SrAc2MoO6 (No. 14) by r2SCAN meta-GGA -> largest atomic magnetic moment 1.06 μ_B, μ_0M 0.00 T, energy of the lowest non-ferromagnetic order relative to the ferromagnetic state -5 meV per magnetic atom
Na3In2Hf4N8F (No. 156) by HSE06 hybrid DFT -> lattice thermal conductivity along the most conductive direction at 300 K from the Boltzmann transport equation with HSE06 13.63 W/(m·K)
Cs2BiVO6 (No. 62), temperature: 900, bands: hse06, carriers: electrons, doping: 19 by perturbation theory (r2SCAN) -> electronic dielectric constant supplied to AMSET 3.2
NbV3O10 (P-4m2) by HSE06 with spin-orbit coupling where it matters, averaged at 300 K, over all directions -> avg. m_h* at the HSE06 level 2.34 mₑ
Cs2AuH2I (No. 123) by r2SCAN+rVV10 -> formation enthalpy -0.78 eV atom⁻¹
Y3Ni3InSb2 (No. 44), (011) surface, no spin by r2SCAN meta-GGA -> surface formation energy 1.29 J m⁻²
NaNbO2 (P63/mmc) by an independent-particle absorption spectrum (r2SCAN, shifted to HSE06's gap) -> computed absorption onset offset E_onset − E_g 0.11 eV, double refraction for 589 nm light 1.365, index of refraction at 589 nm 3.06
Ca2LaTaO6 (No. 2) by r2SCAN meta-GGA -> shear modulus μ 69 GPa, Young's modulus 177 GPa
Mg2BiI (No. 122) by r2SCAN meta-GGA -> formation enthalpy -0.53 eV atom⁻¹
Li2CrO3 (No. 36) by r2SCAN+U -> average volume per atom 10.6 Å³/atom
CaGaN (No. 129) by phonons alone in r2SCAN, at 300 K -> electron λ_mfp (300 K, r2SCAN) 17.8 nm
KNa2PO4 (Pmn21) by r2SCAN meta-GGA -> formation enthalpy -2.37 eV atom⁻¹
Cu3Hg2Ga3Ge4Te16 (No. 81) by HSE06 hybrid DFT -> average volume per atom 31.5 Å³/atom
AlIrMo3O8 (No. 186), temperature: 300 by Boltzmann equation in PET-MAD, on a structure that the potential relaxed and DFT didn't -> wave-like tunneling fraction of κ_L at 300 K from the Boltzmann transport equation with a machine learning potential 1.44 %, four-phonon scattering fraction for heat-carrying phonons at 300 K (BTE, MLIP) 3.5 %, mean free path above which phonons carry half of the heat at 300 K (Boltzmann transport, machine-learned potential) 116.0 nm, a-axis lattice thermal conductivity at 300 K (BTE, machine-learned potential) 19.32 W/(m·K), lattice thermal conductivity along the b axis at 300 K from the Boltzmann transport equation with a machine-learning potential 19.32 W/(m·K), c-axis phonon thermal conductivity κ_ph at T = 300 K (Boltzmann transport equation, MLFF) 13.67 W/(m·K)
Sc3ZnB5 (Cmcm) by r2SCAN meta-GGA -> average volume per atom 11.1 Å³/atom
HfZr2TiPt4 (No. 6) by r2SCAN meta-GGA -> average volume per atom 18.3 Å³/atom